Within HSE06 hybrid DFT, substitutional In on an Hf site near the amorphous HfO2/amorphous In2O3 interface (a-HfO2 side, 2.2 Å from interface 1, site with 6 O nearest neighbors) (remark: one site in one model; a metastable level; this method missed its lab check) is found to have a (0/-1) charge transition level above the a-In2O3 VBM of 1.08 eV, an EC − Et (0/-1, a-In2O3) of 0.96 eV, a (0/-1) charge transition level above the a-HfO2 VBM of 1.36 eV and an EC − Et (0/-1, a-HfO2) of 4.19 eV.